HSE06+D3(BJ) run on Mo replacing Al near the interface of amorphous Al2O3 on a single MoS2 layer, z = 2.9 Å into a-Al2O3 (z = 0 at interface 1), bonding neighbors: 4 O (remark: one site in one model; this method missed its lab check) finished: isotropic Mo-95 hyperfine coupling of the atom with the most spin (charge state +1) = 89.2 MHz